DFT results

reaction Rh(acac)(CO)2* → Rh(acac)(CO)* + CO* on Rh(111), acac: acetylacetonate / rev-vdW-DF2 (remark: this method missed its lab check) / forward activation barrier from the adsorbed reactant: 0.24 eV / transition-state energy relative to the gas-phase reactant: -3.03 eV
CHCOH* dissociation to CCOH* + H* at the (10-11) surface of ruthenium / r2SCAN+rVV10//rev-vdW-DF2 (remark: the same calculation in rev-vdW-DF2 missed its lab check) / forward activation barrier from the adsorbed reactant: 0.63 eV / transition-state energy relative to the gas-phase reactant: -3.62 eV
H transfer from adsorbed CHOH to the Ni/Si-terminated NiSi(010) surface (unit cell with b < a < c) to give HCO* and H* / rev-vdW-DF2 (remark: this method missed its lab check) / forward activation barrier from the adsorbed reactant: 0.57 eV
Al(CH3)F* dissociation to Al(CH3)* + F* at the (111) surface of molybdenum / RPBE//rev-vdW-DF2 / forward activation barrier from the adsorbed reactant: 0.49 eV
reaction cyclo[CCHCHCHCH]* → cyclo[CCCHCHCH]* + H* on Si-terminated ZrSi2(021) (axes c < a < b) / r2SCAN+rVV10//rev-vdW-DF2 (remark: the same calculation in rev-vdW-DF2 missed its lab check) / forward activation barrier from the adsorbed reactant: 0.84 eV
dissociation of SiCl3* into SiCl2* and Cl* on Si-terminated hexagonal MoSi2(10-11) / optB88-vdW//rev-vdW-DF2 (remark: the same calculation in rev-vdW-DF2 missed its lab check; the saddle is mainly another motion than the bond's breaking) / forward activation barrier from the adsorbed reactant: 0.36 eV
the reaction HCl* → Cl* + H* on Ir(111) precovered with 5.8 O per nm², 1.03 nm² cell / r2SCAN+rVV10//rev-vdW-DF2 (remark: the same calculation in rev-vdW-DF2 missed its lab check on clean surfaces' barriers; an adsorbed state may be short-lived) / forward activation barrier from the adsorbed reactant: 0.21 eV
the reaction AlCl* → Al* + Cl* on Al/Sc-terminated Al3Sc(111) / rev-vdW-DF2 (remark: this method missed its lab check) / forward activation barrier from the adsorbed reactant: 0.23 eV / transition-state energy relative to the gas-phase reactant: -1.78 eV
reaction Pt(MeCp)(CH3)* → Pt(MeCp)* + CH3* on Si-terminated PtSi(011) (axes b < a < c) / RPBE//rev-vdW-DF2 / forward activation barrier from the adsorbed reactant: 0.19 eV
formation of surface-bound cyclopentadiene and H* from cyclo[CH2CH2CHCHCH]* on CoAl(110) terminated by both aluminum and cobalt / rev-vdW-DF2 (remark: this method missed its lab check) / forward activation barrier from the adsorbed reactant: 0.37 eV
the reaction Ta(HN(CH3)2)(NH2)* → Ta(NH2)* + HN(CH3)2* on N-terminated ε-TaN(10-11) / RPBE//rev-vdW-DF2 (remark: the barrier may be too low, as DFT didn't follow the whole path) / forward activation barrier from the adsorbed reactant: 1.21 eV
CHOH_ads → COH_ads + H_ads on silicon-terminated NbSi2(10-12) / optB88-vdW//rev-vdW-DF2 (remark: the same calculation in rev-vdW-DF2 missed its lab check; the surface itself rearranges) / forward activation barrier from the adsorbed reactant: 0.81 eV
reaction Ti(NH2)CpCl* → TiCp(NH)Cl* + H* on N/Ti-terminated TiN(100) / r2SCAN+rVV10//rev-vdW-DF2 (remark: the same calculation in rev-vdW-DF2 missed its lab check) / forward activation barrier from the adsorbed reactant: 1.06 eV
dissociation of adsorbed cyclo[C(CH2CH3)(SiI3)CHCHCHCH] into adsorbed EtCp and SiI3 on the Si-terminated (111) surface of CoSi2 / rev-vdW-DF2 (remark: this method missed its lab check) / forward activation barrier from the adsorbed reactant: 0.82 eV / transition-state energy relative to the gas-phase reactant: 0.02 eV
loss of one CH3CH(CH2)CH3 ligand from Al(CH3CH(CH2)CH3)2(acac)* to form Al(CH3CH(CH2)CH3)(acac)* and CH3CH(CH2)CH3* on the Al/Rh termination of RhAl(110), acac: acetylacetonate / optB88-vdW//rev-vdW-DF2 (remark: the same calculation in rev-vdW-DF2 missed its lab check; only an estimate, as no saddle converged) / forward activation barrier from the adsorbed reactant: 0.42 eV / transition-state energy relative to the gas-phase reactant: -1.43 eV
decomposition of chemisorbed or physisorbed CH2OH to surface-bound CHOH and H on Al/Ir-terminated IrAl(110) / optB88-vdW//rev-vdW-DF2 (remark: the same calculation in rev-vdW-DF2 missed its lab check) / forward activation barrier from the adsorbed reactant: 0.75 eV
reaction Ti(CH3CH(CH3)O)* → Ti(CH3C(CH3)O)* + H* on Si-terminated C49-TiSi2(021) (axes a < c < b) / optB88-vdW//rev-vdW-DF2 (remark: the same calculation in rev-vdW-DF2 missed its lab check; the barrier may be too low, as DFT didn't follow the whole path) / forward activation barrier from the adsorbed reactant: 0.99 eV
the reaction Cu(acac)2* → Cu(CH3C(O)CHC(CH2)O)(acac)* + H* on Al-terminated θ-CuAl2(001), acac: acetylacetonate / r2SCAN+rVV10//rev-vdW-DF2 (remark: the same calculation in rev-vdW-DF2 missed its lab check; a bond is so stretched that an adsorbate may be little more than its pieces; it probably has a faster way to split) / forward activation barrier from the adsorbed reactant: 1.14 eV
the reaction AlCpCl* → Al(Cp)* + Cl* on Al/Ni-terminated NiAl(110) / r2SCAN+rVV10//rev-vdW-DF2 (remark: the same calculation in rev-vdW-DF2 missed its lab check) / forward activation barrier from the adsorbed reactant: 0.08 eV
fragmentation of surface-bound MoO(NH)(OH)Cl into surface-bound MoO(NH)Cl and OH on the (001) face of beta-Mo2N terminated by molybdenum and nitrogen / r2SCAN+rVV10//rev-vdW-DF2 (remark: the same calculation in rev-vdW-DF2 missed its lab check) / forward activation barrier from the adsorbed reactant: 1.03 eV
reaction TiCpCl3* → TiCpCl2* + Cl* on Al-terminated Al3Ti(110) / RPBE//rev-vdW-DF2 / forward activation barrier from the adsorbed reactant: 0.58 eV / transition-state energy relative to the gas-phase reactant: 0.47 eV
dissociation of adsorbed SiH3Cl into adsorbed SiH2Cl and adsorbed H on the Ru/Si-terminated (110) surface of CsCl-type RuSi / r2SCAN+rVV10//rev-vdW-DF2 (remark: the same calculation in rev-vdW-DF2 missed its lab check; it probably has a faster way to split) / forward activation barrier from the adsorbed reactant: 0.42 eV / transition-state energy relative to the gas-phase reactant: -1.47 eV
the reaction SiI3CH2CHCH2* → CH2CHCH2* + SiI3* on Si-terminated MnP-type RhSi(011) (axes b < a < c) / r2SCAN+rVV10//rev-vdW-DF2 (remark: the same calculation in rev-vdW-DF2 missed its lab check; a reactant or product has no intact minimum) / forward activation barrier from the adsorbed reactant: 1.09 eV / transition-state energy relative to the gas-phase reactant: -0.56 eV
CH3N(CH)CH3* dissociation to CH3N(C)CH3* + H* at the (111) surface of copper / rev-vdW-DF2 (remark: this method missed its lab check) / forward activation barrier from the adsorbed reactant: 0.65 eV
reaction SiCl3(a) → SiCl2(a) + Cl(a) on δ-Ni2Si(100), Ni termination, b < a < c axis convention / rev-vdW-DF2 (remark: this method missed its lab check) / forward activation barrier from the adsorbed reactant: 0.22 eV
dissociation of adsorbed AlBrCl3 into AlCl3* and Br* on Al-terminated Al3Ta(110) / r2SCAN+rVV10//rev-vdW-DF2 (remark: the same calculation in rev-vdW-DF2 missed its lab check) / forward activation barrier from the adsorbed reactant: 0.02 eV